- AlAs (F-43m) with a substitutional silicon concentration of 1.4×10²¹ cm⁻³ (6.25% of the aluminum sublattice), periodic array of neutral dopants, at the undoped r2SCAN lattice, no spin-orbit coupling: LAK on r²SCAN geometries (remark: not checked against measurements) no. of mobile electrons per dopant atom 1
- GaSb (F-43m) with S on 1.56% of the Sb sites (2.7×10²⁰ cm⁻³), periodic array of neutral dopants, at the undoped r2SCAN+rVV10 lattice, no spin-orbit coupling: LAK on r²SCAN geometries (remark: not checked against measurements) no. of mobile electrons per dopant atom 1
- MgZnO2 (Pmc2₁) with 6.25% Sb substitution for Zn (1.3×10²¹ cm⁻³), ordered alloy, periodic array of neutral dopants, at the undoped r2SCAN lattice, site symmetry m, no spin-orbit coupling: r²SCAN (remark: not checked against measurements; another form is close in energy, and other methods may prefer it; one dopant per cell can't show mixed charge states) no. of mobile electrons per dopant atom 1
- BP (F-43m) with a substitutional tin concentration of 1.3×10²¹ cm⁻³ (3.12% of the boron sublattice), periodic array of neutral dopants, at the undoped r2SCAN lattice, no spin-orbit coupling: LAK on r²SCAN geometries (remark: not checked against measurements) no. of mobile electrons per dopant atom 1
- Ta_Ti-doped TiO2 anatase (I41/amd) at 6.25% Ti-site occupancy (1.8×10^21 cm^-3), periodic array of neutral dopants, at the undoped r2SCAN lattice, no spin-orbit coupling: HSE06 on r²SCAN geometries (remark: not checked against measurements) no. of mobile electrons per dopant atom 1, calculated E_g (undoped host) 3.605 eV
- cubic SrTiO3 (Pm-3m) doped with F on 2.08% of the O sites (1.0×10²¹ cm⁻³), periodic array of neutral dopants, at the undoped r2SCAN lattice, no spin-orbit coupling: LAK on r²SCAN geometries (remark: not checked against measurements; forms that distort the whole host were lower) no. of mobile electrons per dopant atom 1
- wz-CdS (P6_3mc) with Cl substituting on 6.25% of the S sites, 1.2×10²¹ cm⁻³, periodic array of neutral dopants, at the undoped r2SCAN+rVV10 lattice, no spin-orbit coupling: LAK on r²SCAN geometries (remark: not checked against measurements) no. of mobile electrons per dopant atom 1
- InN (P63mc) with Ge on 2.78% of the In sites (8.9×10²⁰ cm⁻³), periodic array of neutral dopants, at the undoped r2SCAN lattice, no spin-orbit coupling: HSE06 on r²SCAN geometries (remark: not checked against measurements) no. of mobile electrons per dopant atom 1, calculated E_g (undoped host) 0.660 eV